Computed values

formula & system & method & remark & result \\
\hline
isolated slab with 6 metal-atom layers built from bulk ferroelectric Pca21 ZrO2 in the (010) orientation & polar c axis, 1 O replaced with F (2 F per O) on each face of a 27 Å² surface cell & HSE06 on r2SCAN+rVV10 geometries & not checked against measurements; the bare film is only metastable & E_sub per substitution of 2 F for one O on the pristine slab, using HF and producing H2O (negative when energetically favoured) -2.429 eV; ionization potential change ΔI compared with the bare slab (bulk valence band top to vacuum level, both faces averaged) 1.29 eV \\
isolated slab with 6 metal-atom layers built from bulk ferroelectric Pca21 Hf0.5Zr0.5O2 in the (001) orientation & 1 × (H⁺ attached to the negative side, Cl⁻ to the positive side) per 26 Å² cell, Hf and Zr occupying alternate planes, polar along c & r2SCAN+rVV10 & not checked against measurements; rough, as the bare film leaves this phase & E_ads per charge pair put on the faces of the bare film by taking up HCl (negative if favourable) -1.394 eV \\